Simulation summary

crystal	symmetry	case	functional	result	observed
cubic cesium sodium aluminum fluoride (Cs2NaAlF6)	Fm-3m, cubic	-	r2SCAN	mass per unit volume 4.49 g/cm³; E_coh 4.56 eV/atom	-
SrP2	Pna21	-	r2SCAN	mass per unit volume 3.06 g/cm³; energy above the convex hull of competing phases 96 meV atom⁻¹; E_coh 3.71 eV/atom	-
hexagonal ZrO	P-62m	-	r2SCAN	mass per unit volume 6.92 g/cm³; energy above the convex hull of competing phases -42 meV atom⁻¹; E_coh 7.17 eV/atom; density of states at the Fermi energy 0.02 per eV per atom	-
tetragonal intermetallic V2Ni9Cu	P4/mmm, tetragonal	-	r2SCAN	mass per unit volume 8.90 g/cm³; energy above the convex hull of competing phases 10 meV atom⁻¹; E_coh 4.73 eV/atom; density of states at the Fermi energy 0.51 per eV per atom	-
Ca2Cu6P5	I4/mmm	-	r2SCAN	mass per unit volume 5.26 g/cm³; energy above the convex hull of competing phases 1 meV atom⁻¹; E_coh 3.97 eV/atom; density of states at the Fermi energy 0.17 per eV per atom	-
cubic Hg3Te2Br2	I2_13, cubic	-	r2SCAN+rVV10	mass per unit volume 7.70 g/cm³; energy above the convex hull of competing phases -57 meV atom⁻¹; E_coh 1.87 eV/atom	density 7.59 g/cm³ (cubic, calculated from X-ray cell)
CaV3O5	P21/m	-	r2SCAN+U	mass per unit volume 4.77 g/cm³; energy above the convex hull of competing phases 16 meV atom⁻¹	-
rhombohedral titanium vanadium selenide (Ti3VSe6)	R-3, rhombohedral	-	r2SCAN	mass per unit volume 5.38 g/cm³; energy above the convex hull of competing phases 3 meV atom⁻¹; E_coh 4.69 eV/atom; density of states at the Fermi energy 0.47 per eV per atom	-
monoclinic intermetallic Hf2Ti3Ga4	P2_1/c, monoclinic	-	r2SCAN	mass per unit volume 8.34 g/cm³; energy above the convex hull of competing phases -9 meV atom⁻¹; E_coh 4.81 eV/atom; density of states at the Fermi energy 0.55 per eV per atom	-
rhombohedral Y2SiTe	R-3m, rhombohedral	-	r2SCAN+rVV10	mass per unit volume 5.08 g/cm³; energy above the convex hull of competing phases 17 meV atom⁻¹; E_coh 5.31 eV/atom; density of states at the Fermi energy 0.12 per eV per atom	-
cubic nickel gallium oxide (Ni2GaO4)	Fd-3m, cubic	-	r2SCAN	mass per unit volume 6.07 g/cm³; energy above the convex hull of competing phases 15 meV atom⁻¹; E_coh 4.84 eV/atom; density of states at the Fermi energy 0.45 per eV per atom	-
monoclinic Mn3Se2S4	P2_1/c, monoclinic	-	r2SCAN	mass per unit volume 4.22 g/cm³; energy above the convex hull of competing phases 88 meV atom⁻¹; E_coh 3.62 eV/atom	-
CuGaCr4Se8	F-43m	-	r2SCAN	mass per unit volume 5.59 g/cm³; energy above the convex hull of competing phases -25 meV atom⁻¹; E_coh 3.71 eV/atom; density of states at the Fermi energy 0.01 per eV per atom	-
AuCd-type MoPt	-	-	r2SCAN	mass per unit volume 15.98 g/cm³; energy above the convex hull of competing phases -58 meV atom⁻¹; E_coh 6.00 eV/atom; density of states at the Fermi energy 0.69 per eV per atom	MoPt (phase not stated): density 15.7 g/cm³ (approximate)
tetragonal copper gold niobium telluride (CuAu2NbTe4)	P-42m, tetragonal	-	r2SCAN+rVV10	mass per unit volume 7.76 g/cm³; energy above the convex hull of competing phases -7 meV atom⁻¹; E_coh 3.85 eV/atom	-
tetragonal strontium scandium germanide (SrScGe)	I4/mmm, tetragonal	non-spin-polarized	r2SCAN	mass per unit volume 4.15 g/cm³; E_coh 3.93 eV/atom; density of states at the Fermi energy 0.268 per eV per atom	-
Cs2LiSb	Cmcm	-	r2SCAN+rVV10	mass per unit volume 3.85 g/cm³; energy above the convex hull of competing phases 7 meV atom⁻¹; E_coh 2.13 eV/atom	-
Ba2CaI6	P21/c	-	r2SCAN	mass per unit volume 4.54 g/cm³; energy above the convex hull of competing phases 7 meV atom⁻¹; E_coh 3.53 eV/atom	-
rhombohedral barium platinum hydride (BaPtH6)	R-3m, rhombohedral	-	r2SCAN	mass per unit volume 5.80 g/cm³; energy above the convex hull of competing phases 75 meV atom⁻¹; E_coh 3.19 eV/atom	-
Mg3PN	Pm-3m	-	r2SCAN	mass per unit volume 2.74 g/cm³; E_coh 3.54 eV/atom	-
L10 MnGa	-	-	r2SCAN	mass per unit volume 7.33 g/cm³; E_coh 3.27 eV/atom; density of states at the Fermi energy 0.331 per eV per atom	-
hexagonal hafnium silicide (Hf5Si3)	P6_3/mcm, hexagonal	-	r2SCAN	mass per unit volume 11.06 g/cm³; energy above the convex hull of competing phases 38 meV atom⁻¹; E_coh 6.51 eV/atom; density of states at the Fermi energy 0.36 per eV per atom	density 10.837 g/cm³ (X-ray)
delta-Ni2Al3	P-3m1	-	r2SCAN	mass per unit volume 4.87 g/cm³; energy above the convex hull of competing phases -25 meV atom⁻¹; E_coh 4.66 eV/atom; density of states at the Fermi energy 0.23 per eV per atom	density 4.9 g/cm³
orthorhombic NaLa(CO3)2	Pmc2_1, orthorhombic	-	r2SCAN+rVV10	mass per unit volume 3.97 g/cm³; energy above the convex hull of competing phases -51 meV atom⁻¹; E_coh 6.14 eV/atom	-
rhombohedral BaZn(CO3)2	R-3, rhombohedral	-	r2SCAN+rVV10	mass per unit volume 4.40 g/cm³; energy above the convex hull of competing phases 28 meV atom⁻¹; E_coh 5.67 eV/atom	-
orthorhombic CuAlSeS	Pmm2, orthorhombic	-	r2SCAN+rVV10	mass per unit volume 4.25 g/cm³; energy above the convex hull of competing phases 20 meV atom⁻¹; E_coh 4.25 eV/atom	-
NaCu2O2	Pnma	-	r2SCAN	mass per unit volume 5.13 g/cm³; energy above the convex hull of competing phases -34 meV atom⁻¹; E_coh 3.91 eV/atom	-
tetragonal strontium indium iodide (SrIn2I8)	I422, tetragonal	-	r2SCAN+rVV10	mass per unit volume 4.05 g/cm³; energy above the convex hull of competing phases 49 meV atom⁻¹; E_coh 2.64 eV/atom	-
monoclinic zirconium nickel phosphide (ZrNi3P2)	C2/m, monoclinic	-	r2SCAN	mass per unit volume 7.27 g/cm³; energy above the convex hull of competing phases 47 meV atom⁻¹; E_coh 5.32 eV/atom; density of states at the Fermi energy 0.48 per eV per atom	-
monoclinic Sc2(SeO3)(SeO4)(TeO3)	P2_1/c, monoclinic	-	r2SCAN+rVV10	mass per unit volume 4.11 g/cm³; energy above the convex hull of competing phases 32 meV atom⁻¹; E_coh 4.92 eV/atom	-
triclinic Na2ZrGe2O7	P-1, triclinic	-	r2SCAN	mass per unit volume 4.06 g/cm³; energy above the convex hull of competing phases -3 meV atom⁻¹; E_coh 5.31 eV/atom	-
cubic intermetallic HfNi5	F-43m, cubic	-	r2SCAN	mass per unit volume 10.85 g/cm³; energy above the convex hull of competing phases 19 meV atom⁻¹; E_coh 5.25 eV/atom; density of states at the Fermi energy 0.70 per eV per atom	-